Computed values

| compound | system | method | remark | vertical transition level relative to the a-La2O3 valence band maximum, q = +1 → +2 [eV] | E_relax after vertical transition (+1 → +2) [eV] | configuration coordinate displacement ΔQ for the +2/+1 transition [amu^½ Å] |
|---|---|---|---|---|---|---|
| an O vacancy near the interface of amorphous La2O3 on amorphous SiO2 | 1.5 Å into the amorphous SiO2 from interface 2, at a site bonded to 1 La + 2 Si | HSE06 | one site in one model; includes a wider rearrangement of the stack; not converged with the cell's size; this method missed its lab check; includes rebonding | -0.17 | 2.58 | 10.2 |